Simulation summary

crystal	system	method	mixing energy relative to isostructural Sn3Se4S2 and Sn3S2O4 sheets [meV atom⁻¹]
Sn3Se3S2O	nanosheet	PET-OMat-S (machine-learned potential)	39.53